{"compound": "Hf₅ZrC₄N₂", "space_group": "No. 156", "system": "Cl-on-C substitution (Cl_C) (site 1 of 4), substituted fraction x = 1/16", "method": "TM", "remark": "doubtful: it includes the strain energy of another functional's geometry", "substitutional energy [eV]": 3.01}
{"compound": "Ti₂TaAlC₂", "space_group": "No. 164", "system": "Cd-on-Al substitution (Cd_Al), 12.5% Cd doping", "method": "r2SCAN", "density of states within about 0.4 eV of the Fermi energy [states/eV per atom]": 0.332}
{"compound": "Sc₄FeZn₃", "space_group": "No. 123", "method": "PBEsol", "bulk elastic modulus [GPa]": 92}
{"compound": "BeCu₂GeS₄", "space_group": "No. 5", "method": "r2SCAN", "hole effective mass mh* harmonically averaged over directions [mₑ]": 0.540, "optical transition energy (median) [eV]": 5.460}
{"compound": "Ga₃Se₄", "space_group": "No. 215", "method": "HSE06", "density of states within about 0.4 eV of the Fermi energy [states/eV per atom]": 0.319}
{"compound": "BaPt₂CuGa₄", "space_group": "No. 166", "method": "r2SCAN", "density of states within about 0.2 eV of the Fermi energy [states/eV per atom]": 0.400}
{"compound": "Ga₄NP₂As(112̄0) surface", "space_group": "No. 156", "system": "5.6 Å thick layer", "method": "PBEsol", "conduction band minimum below the vacuum level [eV]": 4.45}
{"compound": "Co₃AgCu₃(112̄0) surface", "space_group": "No. 160", "system": "6.4 Å thick layer", "method": "LDA", "work function φ [eV]": 4.36}
{"compound": "RuFeIr₄", "space_group": "No. 47", "system": "neutral Fe monovacancy (V_Fe), 36-atom supercell", "method": "PBEsol", "density of states within about 0.4 eV of the Fermi energy [states/eV per atom]": 1.036, "spin polarisation of the electronic states near the Fermi level [%]": -2.90, "net spin magnetization integrated over the cell [μB]": 9.487, "max. atomic spin moment ms [μB]": 2.249}
{"compound": "YTiGe", "space_group": "No. 139", "system": "neutral antisite Ti on the Y sublattice (Ti_Y), 30-atom supercell", "method": "r2SCAN", "density of states within about 0.4 eV of the Fermi energy [states/eV per atom]": 0.520, "spin polarisation of the electronic states near the Fermi level [%]": 19.45, "net spin magnetization integrated over the cell [μB]": 18.84, "max. atomic spin moment ms [μB]": 1.226}
{"compound": "MgCo", "space_group": "No. 227", "system": "Cu-on-Co substitution (Cu_Co) (site 1 of 2), substituted fraction x = 1/12", "method": "r2SCAN", "remark": "doubtful: the cells may differ in a second way, such as a distortion that only some of them made, so their differences needn't come from the stated change", "substitutional energy [eV]": -0.04}
{"compound": "HfTaS₂Te₂", "space_group": "No. 156", "system": "neutral Ta self-interstitial (Taᵢ), 24-atom supercell", "method": "rev-vdW-DF2", "density of states within about 0.4 eV of the Fermi energy [states/eV per atom]": 0.394}
{"compound": "Hf6CuTe2", "system": "(10-10) film, about 13 Å thick (on the ordered crystal's own axes), with Sn for the outermost Hf", "method": "HISS", "calculated band gap [eV]": 0.00}
{"compound": "Cs₂CuAuCl₆", "space_group": "No. 139", "system": "Se-on-Cl substitution (Se_Cl) (next to 1 Au), substituted fraction x = 1/18", "method": "LDA", "net spin magnetization integrated over the cell [μB]": 1, "max. atomic spin moment ms [μB]": 0.331}
{"compound": "Bi2Se2Te", "system": "sheet", "method": "r2SCAN+D4", "remark": "doubtful", "ionisation energy [eV]": 5.65}
{"compound": "Ta5As2P3", "space_group": "P-6m2", "system": "neutral P vacancy (site 2 of 2), 30-atom cell, from the pure elements", "method": "r2SCAN", "defect formation enthalpy ΔHf [eV]": 4.81}
{"compound": "W₂SeTe₃", "space_group": "No. 164", "system": "As-on-Se substitution (As_Se), substituted fraction x = 1/8", "method": "SOGGA", "remark": "doubtful: it includes the strain energy of another functional's geometry", "substitutional energy [eV]": 1.44}
{"compound": "AgIn₂Sn₂(110) surface", "space_group": "No. 107", "system": "11.5 Å thick layer", "method": "vdW-DF3-opt2", "work function φ [eV]": 4.16}
{"compound": "TaMo", "space_group": "C2/m", "system": "(010) surface, 9.0 Å film", "method": "PBEsol", "work function φ [eV]": 4.67}
{"compound": "PtPd₃", "space_group": "No. 187", "system": "Au-on-Pt substitution (Au_Pt), 11.1% Au doping", "method": "r2SCAN", "lattice parameter a [Å]": 2.759, "cell parameter along the c axis [Å]": 9.148, "mean dopant–neighbour distance over the 12 closest atoms [Å]": 2.795, "per-atom volume change ΔV/V0 [%]": 0.382}
{"compound": "Rh₅In₆(001) surface", "space_group": "No. 71", "system": "13.6 Å thick layer", "method": "PBEsol", "density of states within about 0.2 eV of the Fermi energy [states/eV per atom]": 0.444}
{"compound": "nickel disulfide", "system": "atomically thin sheet", "method": "r2SCAN", "ionisation energy [eV]": 5.44}
{"compound": "TiTa8", "space_group": "I4/mmm", "system": "(100) surface, 14.7 Å film", "method": "HSE06", "remark": "doubtful: it includes the strain energy of another functional's geometry", "specific surface energy [J/m2]": 2.58}
{"compound": "orthorhombic potassium cyanide(001) surface", "space_group": "No. 59", "system": "15.8 Å thick layer", "method": "HSE06", "nearest-neighbor distance averaged over all atoms [Å]": 1.715, "distance between the top and bottom atomic planes of the slab [Å]": 14.14, "smallest interatomic separation [Å]": 1.166}
{"compound": "Mg₈S₃O₂SeTe₂", "space_group": "No. 25", "method": "MACE-MPA-0 (machine-learned potential)", "remark": "doubtful: it relaxed to a cell whose proportions differ from the given one's by over 8%", "mean atomic volume [A^3/atom]": 22.6}
{"compound": "LiBr", "space_group": "F-43m", "method": "r2SCAN", "lattice parameter a [Å]": 5.847}
{"compound": "LaPtInGa₂", "space_group": "No. 129", "system": "neutral Pt monovacancy (V_Pt), 30-atom supercell", "method": "PBEsol", "density of states within about 0.4 eV of the Fermi energy [states/eV per atom]": 0.431}
{"compound": "VAl₂", "space_group": "No. 70", "system": "Zn-on-Al substitution (Zn_Al) (next to 8 Al and 4 V), substituted fraction x = 1/32", "method": "HSE06", "remark": "doubtful: the cell isn't fully relaxed", "substitutional energy [eV]": 0.31}
{"compound": "SrMgAu₂Ga₂", "space_group": "No. 164", "method": "r2SCAN", "mean atomic volume [A^3/atom]": 21.4}
{"compound": "In2AuCoSb2", "system": "(11-20) film, about 9 Å thick (on the ordered crystal's own axes), with Sn for the outermost In", "method": "r2SCAN", "density of states within about 0.2 eV of the Fermi energy [states/eV per atom]": 0.548}
{"compound": "CaMgAg₃AuIn₂", "space_group": "No. 8", "method": "PET-OMat-S (machine-learned potential)", "remark": "doubtful", "mean atomic volume [A^3/atom]": 20.6}
{"compound": "MgCo₆P₄", "space_group": "No. 187", "system": "C-on-P substitution (C_P) (9-fold site), substituted fraction x = 1/12", "method": "PBEsol", "density of states within about 0.4 eV of the Fermi energy [states/eV per atom]": 0.562}